Calculated properties

When HfTiN2 in P4/mmm is calculated with SevenNet-0 (machine-learned potential), the shear modulus (VRH average) is 115.1 GPa, the Hill-averaged Young's modulus is 304.1 GPa, the c11 is 444.0 GPa, the c12 is 296.9 GPa, the c13 is 122.5 GPa and the c33 is 584.8 GPa.
When MoVSr3O7 in I4mm is calculated with MACE-MPA-0 (machine-learned potential), the shear modulus (VRH average) is 58.78 GPa, the Hill-averaged Young's modulus is 153.5 GPa, the c11 is 211.6 GPa, the c12 is 86.03 GPa, the c13 is 93.79 GPa and the c33 is 217.2 GPa.
When zinc-blende indium phosphide in F-43m is calculated with Vashishta (force field), the shear modulus (VRH average) is 30.30 GPa, the Hill-averaged Young's modulus is 79.76 GPa and the energy relative to wurtzite is -3.97 meV atom⁻¹. When it is measured, the shear modulus is 34 GPa and the Young's modulus is 93.8 GPa (zincblende, isotropic polycrystal average).
When ordered In0.5Ga0.5S0.5Se0.5 in Pm is calculated with SevenNet-l3i5+D3(BJ) (machine-learned potential), the shear modulus (VRH average) is 12.65 GPa, the Hill-averaged Young's modulus is 33.61 GPa and the polycrystalline Poisson's ratio ν (Hill average) is 0.329.